Calculated properties

crystal	space group	system	method	remark	step dipole moment per repeat unit (positive when it reduces the work function) [D]
nickel	No. 225	[011] step on the (100) surface, unreconstructed, one layer high, from the vicinal (5 -1 1) surface with terraces 6.1 Å wide	r²SCAN+rVV10 on rescaled PBEsol geometries	such dipoles came out smaller than the few measured ones	0.116